## B20 CrGe (P213), -3% biaxial strain in the (001) plane, other dimensions held
rSCAN results
remark: doubtful
E$_{strained}$ − E$_{unstrained}$: 27.25 meV/atom
mean biaxial stress (tension positive): -11.26 GPa

## AgFeIr$_2$ (Fm-3m)
SOGGA results
volume: 14.0 Å³ per atom

## Al$_4$CO$_4$ (Cmc2$_1$)
r²SCANh results
calculated E$_g$: 5.07 eV

## SiSn (P63mc)
GFN1-xTB (tight binding) results
G$_{Hill}$: 20.23 GPa
aggregate Young's modulus Y (VRH): 54.87 GPa
C11: 88.49 GPa
C12: 55.01 GPa
C13: 43.11 GPa
C33: 114.8 GPa

## Ca$_2$Au$_5$Al$_2$ (P4/mmm)
PET-OMAD-S (machine-learned potential) results
formation enthalpy: -0.56 eV/atom

## Ba$_2$FeBiO$_6$ (Fm-3m)
AM05 results
remark: not the ground state
density of states N(E) averaged over approximately E$_F$ ± 0.2 eV: 0.175 states/eV per atom
DOS spin polarization near E$_F$: -85.39 %
maximum site-projected spin moment: 2.461 μB

## Pd$_4$AuCuSn$_2$ (Pmmm), -3% biaxial strain in the (001) plane
PET-OMat-S (machine-learned potential) results
E$_{strained}$ − E$_{unstrained}$: 15.61 meV/atom
mean biaxial stress (tension positive): -5.356 GPa

## Cd$_2$Hg$_3$S$_2$Te$_3$ (Cm)
B3PW91 results
calculated smallest valence-to-conduction band gap at the same k-point: 0.498 eV

## Ge2SnS3 (P-3m1)
PET-MAD-S 1.6 (machine-learned potential) results
remark: without LO-TO splitting
highest-frequency Γ mode without LO–TO splitting: 233 1/cm

## Cu3NbSe4 (I-42m)
DFT (PBEsol) results
formation enthalpy: -0.31 eV/atom

## Ba$_2$AlNbO$_6$ (Fm-3m)
HSE06 hybrid DFT results
remark: doubtful
CBM effective mass: 0.97 m_0

## titanite-type CaGe$_2$O$_5$ (C2/c), at 8 GPa
DFT (PBEsol) results
CBM effective mass: 0.35 m_0